LDA run on Sc5ZrP6 (space group #12), neutral P vacancy (site 2 of 2), supercell size: 36 atoms, reference: pure elements (remark: doubtful: it includes the strain energy of another functional's geometry) finished: ΔE_f = 3.49 eV
rev-vdW-DF2 run on LaIr2B2C (space group I4/mmm), (100) surface, 5.8 Å film finished: density of electronic states g(E) within roughly 0.2 eV on either side of the Fermi level = 0.416 states/eV per atom
B3LYP run on Mg2Cd2Se3Te (space group Cm) finished: computed largest spacing between adjacent energy levels near the Fermi level = 2.228 eV, computed occupied-unoccupied gap = 2.228 eV
r²SCAN-L run on Ta2WN3 (space group #143), Ti incorporated on the W sublattice, on 1 of 6 sublattice sites (remark: doubtful: it includes the strain energy of another functional's geometry) finished: substitution energy = -4.57 eV
GGA-PBEsol run on zirconium(IV) sulfide(100) (space group #11), 9.6 Å thick finished: surface formation energy = 0.27 J/m²
GGA-PBEsol run on HfPtGa6 (space group R-3m) finished: E_f = -0.34 eV atom⁻¹
GGA-PBEsol run on Ge7C (space group #6), Al incorporated on the Ge sublattice (site 3 of 7), on 1 of 28 sublattice sites finished: substitution energy = -0.14 eV
MACE-MPA-0 (machine-learned potential) run on ZrPt4Hg2Au2 (space group #44) (remark: doubtful: the cell and its end members may not have kept one structure) finished: mixing energy relative to ZrPt4Au4 and ZrPt4Hg4 in the I4/mmm structure = -14.50 meV/atom